r2SCAN meta-GGA predicts that K3YIn2O6 (C2/m) has a theoretical minimum vertical gap between the valence and conduction bands of 3.41 eV.
HSE06 hybrid DFT gives Cs3Pb2P7O21 (P-1) a theoretical minimum vertical gap between the valence and conduction bands of 6.43 eV, a theoretical energy gap including spin-orbit interaction of 5.68 eV and a theoretical lowest direct bandgap including spin-orbit interaction of 5.68 eV.
HSE06 hybrid DFT predicts that PbTh(PO4)2 (P-1) has a theoretical minimum vertical gap between the valence and conduction bands of 6.20 eV, a theoretical energy gap including spin-orbit interaction of 5.64 eV and a theoretical lowest direct bandgap including spin-orbit interaction of 5.69 eV.
HSE06 hybrid DFT gives C15H12BrClN2O3 (Cc) a theoretical minimum vertical gap between the valence and conduction bands of 3.26 eV and a theoretical energy gap including spin-orbit interaction of 3.26 eV.